DFT results

SnSi3O8 [Immm, No. 71] by DFT (PBEsol) => bulk modulus B 255 GPa